[rev-vdW-DF2] N2H4 on Mo(111) (remark: this method missed its lab check on binding energies): Gibbs adsorption energy within the harmonic approximation at 200 °C and 10 Pa = -0.22 eV, Gibbs adsorption energy within the harmonic approximation at 300 °C and 10 Pa = 0.03 eV, Gibbs adsorption energy within the harmonic approximation at 400 °C and 10 Pa = 0.29 eV